[r2SCAN+rVV10] fluorinated anatase TiO2(101), with 5.2 terminal F and 5.2 bridging F per nm², after adsorbing 0.9 HF per nm², removal of one surface atom as TiF4(g), 1.16 nm² cell (remark: not checked against measurements; an upper bound): removal energy (at the easiest site found, with any ligands taken from the surface) = 2.18 eV
[HSE06-D3(BJ)//r2SCAN+rVV10] NiCl2 (10-14) surface, ligand transfer Cl* + Hdmae → dmae* + HCl (dmae = 2-dimethylaminoethoxide), which hands dmae to a top Ni atom (originally bonded to 5 Cl), 1.44 nm² cell (remark: not checked against measurements): adsorption energy before reaction (negative if bound) = -1.37 eV, reaction energy (from the separated reactants to the adsorbed products, before desorption) = -0.55 eV, reaction energy (from the separated reactants to the separated products, in the surface's lowest form found) = -0.53 eV
[LC-ωPBE-D3(BJ)/SMD//B3LYP-D4] aqueous-phase scission of the silicon–oxygen bond in Si(OH)2F-OSiH3 (a molecular model for SiO2) by HF, 1 further explicit water, etchant at 1 mol/L, associative path (remark: this method missed its lab check): Gibbs energy of the reactant complex relative to the separated reactants (25 °C) = 22.5 kJ/mol, Gibbs energy of the first transition state relative to the separated reactants (Si-F forms and 2 H transfers, 25 °C) = 59.6 kJ/mol, Gibbs energy of the first intermediate relative to the separated reactants (adduct, 25 °C) = 20.8 kJ/mol, Gibbs energy of the second transition state relative to the separated reactants (2 H transfers, 25 °C) = 60.1 kJ/mol, Gibbs energy of the second intermediate relative to the separated reactants (adduct, 25 °C) = 37.3 kJ/mol, Gibbs energy of the product complex relative to the separated reactants (25 °C) = 16.2 kJ/mol
[PBEsol ΔSCF on HSE06 geometries] pseudomorphic Al0.25Ga0.75N on GaN(0001), N atom (bonded to 1 H at 1.00 Å and 3 Ga at 1.95 Å; bonded to the added H; 1.2 Å into the Al0.25Ga0.75N from the interface at the Ga face (0001) of GaN) at interstitial H (charge +1; 0.2 Å into the Al0.25Ga0.75N from the interface at the Ga face (0001) of GaN) in a stack (remark: atoms' shifts narrowly missed their lab check; one small model of the interface; the alloy is an ordered stand-in): core-level N 1s binding-energy shift (relative to the same atom without the defect) = 1.09 eV, initial-state part of the N 1s shift (relative to the same atom without the defect) = 0.71 eV, final-state (screening) part of the N 1s shift (relative to the same atom without the defect) = 0.38 eV
[r2SCAN+rVV10//rev-vdW-DF2] the reaction CH3CH2I* → C2H5* + I* on Ru(0001) precovered with 3.1 Me-amd per nm², 1.59 nm² cell, Me-amd: N,N'-dimethylacetamidinate (remark: the same calculation in rev-vdW-DF2 missed its lab check on clean surfaces' barriers; any barrier to entering the layer is left out): energy of the transition state relative to the gas-phase reactant = -0.56 eV
[DD-RSH-CAM] zircon-type ZrSiO4, point defect Be_Zr: distance from the Be atom to its nearest neighbour, O (charge -1) = 1.54 Å, displacement of the Be atom from the lattice site (charge -1) = 1.25 Å, distance from the Be atom to its nearest neighbour, O (charge -2) = 1.56 Å, displacement of the Be atom from the lattice site (charge -2) = 1.20 Å
[rev-vdW-DF2] NH2 on the (111) surface of iridium precovered with 2.9 CH2CHCH2 species per nm², 1.03 nm² cell: shortest bond from adsorbate N to surface Ir = 2.10 Å, N-H bond length within the adsorbate = 1.02 Å
[ωB97M-V/C-PCM//B3LYP-D4] HF2⁻-induced Ge–Ge cleavage of Ge(OH)3-GeH3 in water (cluster model for Ge), 3 further explicit waters, etchant at 1 mol/L, associative path (remark: this method missed its lab check; the change with temperature is unreliable; ωB97M-V's barriers for Ge and SiGe are far above those from measured etch rates): log10 of the Eyring rate per bond in s⁻¹ (80 °C, 1 mol/L of etchant) = -7.0
[HSE06-D3(BJ)//r2SCAN+rVV10 with a CCSD(T) cluster correction] otherwise H-covered 4H-SiC(11-20), reaction SiH2(g) + CH3* → CH2(SiH3)* (insertion in a surface bond) at a surface Si atom, a neighbouring C bears H, 1.07 nm² cell (remark: not checked against measurements): activation barrier (from the adsorbed state) = 0.89 eV, transition-state energy (relative to the separated reactants) = 0.51 eV, reverse barrier = 3.14 eV
[ωB97M-V/C-PCM//B3LYP-D4] Si-Si bond of SiF2-Si on an edge of an H-terminated ten-atom silicon cluster (a (100) surface model), oxidized by H2O2 in the presence of HCl in water, 3 further explicit waters, etchant at 1 mol/L, its parts already together, multistep oxidation (remark: this method missed its lab check): Gibbs energy of the reactant complex relative to the separated reactants (25 °C) = 31.9 kJ/mol, Gibbs energy of the intermediate relative to the separated reactants (adduct, 25 °C) = 79.1 kJ/mol, Gibbs energy of the second transition state relative to the separated reactants (2 Si-O bonds form, Si-Si breaks, O-O breaks and H transfer, 25 °C) = 89.0 kJ/mol, Gibbs energy of the product complex relative to the separated reactants (25 °C) = -501.1 kJ/mol
[r²SCAN] non-crystalline In-Zn oxide of metal composition In:Zn = 1:1, Zn atom (neighbours O at 1.98, 1.99 and 2.08 Å; H at 1.62 Å; nearest metal Zn at 2.73 Å; 1.62 Å from the defect) at an O vacancy holding two H (charge 0; as two H on metals; the missing O was bonded to 2 In and 2 Zn; nearest metals Zn at 2.0 Å, In at 2.1 Å, Zn at 2.5 Å, In at 2.7 Å and In at 3.4 Å) (remark: such values missed their lab check; a learned potential made the glass; the structure isn't a minimum in HSE06): quadrupole coupling C_Q of ⁶⁷Zn = -18.5 MHz, field-gradient asymmetry η = 0.69
[ωB97M-V/SMD//B3LYP-D4 with no outer waters] aqueous equilibrium [Ag(C3H2O4)(H2O)2]⁻ + C3H2O4²⁻ ⇌ [Ag(C3H2O4)2]³⁻ + 2 H2O, ligand, in any protonation state: malonate (remark: this method missed its lab check; the method's mean absolute error on like measurements is 9.3 log units): log10 of the binding constant at 25 °C = 2.9, standard Gibbs energy of reaction at 25 °C = -16.4 kJ/mol
[r2SCAN+rVV10] amorphous Hf2Si2O5N2, reaction Si-O + HBr → Si-Br + H-O of one molecule with one Si-O bond, at one 1.61 Å bond picked for a low transition state, with the attacked Si bonded to 3 O and 1 N, and the leaving O to 2 Si at an angle of 176° to the bond, at the transition state (remark: a learned potential made the glass; the attacked bond doesn't fully break): Bader charge of the attacked Si = 3.18 e, Bader charge of the leaving O = -1.55 e, Bader charge of the molecule's Br = -0.52 e, Bader charge of the transferred H = 0.49 e
[RPBE//rev-vdW-DF2] SiH3Cl adsorbed on a silicon-terminated Mo3Si(110) slab precovered with 17.0 oxygen atoms per nm², 1.35 nm² cell (remark: the same calculation in rev-vdW-DF2 missed its lab check on clean surfaces; the surface itself rearranges; the layer rearranges into a lower form than its reference; it may split as it lands; the search may have missed a lower arrangement of the layer; may include a further rebuilding of the surface): adsorption energy (negative if bound) = 0.14 eV
[r²SCAN] rhombohedral LaAlO3, point defect V_Al, net spin 3 μB at charge +2 and 2 μB at charge +1 (remark: the same atoms are lower as another defect; the spin is unsure; such energies were too low in their lab check): vertical emission energy if radiative (electron capture at charge +2) = 3.55 eV, vertical photoionization energy (hole release from charge +2) = 0.84 eV
[r²SCAN] C-type Y2O3, (Al_Y + V_O) complex, charge 0, on the Y site with 6 O at 2.25 to 2.33 Å: Bader charge of Y (one atom 3.9 Å from the defect's centre) = 2.21 e, Bader charge of O (one atom 4.6 Å from the defect's centre) = -1.47 e, Bader charge of O (one atom 4.7 Å from the defect's centre) = -1.47 e, Bader charge of Y (one atom 5.0 Å from the defect's centre) = 2.20 e